monoclinic ZrO$_2$, Ca replacing Zr adjacent to Hf replacing Zr, charge -2, atom: O with 2 Zr at 2.11 to 2.19 Å, 1 Hf at 2.14 Å and 1 Ca at 2.29 Å, 2.1 Å from the defect by r²SCAN → ground-state q$_{Bader}$(O) -1.35 e, Δq$_{Bader}$(O) relative to the pristine bulk 0.01 e